Calculated properties

Within r²SCAN+rVV10, the reaction O-H* + Hf(MeCp)2Me(OMe) → O-Hf(MeCp)2(OMe)* + CH4 (Hf(MeCp)2Me(OMe) = methoxo(methyl)bis(methylcyclopentadienyl)hafnium) at a full inhibitor layer of trimethoxy(propyl)silane (bound by Si(nPr)(OMe)3 + H* → SiC5H13O2* + CH4O; 2.8 per nm²), less one molecule per cell, on a-SiO2 (4.1 OH/nm²) (1.45 nm² cell) (remark: not checked against measurements; an unconfirmed saddle; one patch of a glass that a learned potential made; the slab has a lower form) is found to have an ETS relative to the separated reactants of 0.23 eV, an Ea from the adsorbed state of 1.11 eV and a ΔETS = ETS(with inhibitor) − ETS(without inhibitor), best site on each surface of 0.97 eV.
The reaction N-H* + Hf(OiPr)4 → N-Hf(OiPr)3* + iPrOH (Hf(OiPr)4 = tetraisopropoxohafnium) at a full inhibitor layer of acetic acid (bound by AcOH + NH2* → C2H3O2* + NH3; 4.3 per nm²), less one molecule per cell, on amorphous Si3N4 with 4.3 NH2 and 4.3 NH per 100 Å² of surface (1.16 nm² cell) was studied in optB88-vdW//r²SCAN+rVV10 (remark: not checked against measurements; its edge-sharing tetrahedra may be unusually reactive; one patch of a glass that a learned potential made; the slab has a lower form), where its ETS relative to the separated reactants equals -0.52 eV, its ΔETS = ETS(with inhibitor) − ETS(without inhibitor), best site on each surface equals 0.74 eV, its reaction energy with the products still adsorbed, referenced to the separated reactants equals -0.85 eV and its overall energy change of reaction from isolated reactants to isolated products equals -0.65 eV.